{"compound": "low-density a-InGaZnO₄ model with ρ = 5.24 g·cm⁻³", "system": "O atom (bonded to 1 In, 1 Ga and 1 Zn; 3.47 Å from the defect) at interstitial H (charge +1; as a hydroxyl; nearest metals In at 2.6 Å, Zn at 2.7 Å, Zn at 2.7 Å, Zn at 2.7 Å and Ga at 3.3 Å)", "method": "r2SCAN meta-GGA", "remark": "such values missed their lab check; a learned potential made the glass", "¹⁷O QCC (C_Q) [MHz]": 4.27, "electric field gradient asymmetry parameter": 0.24}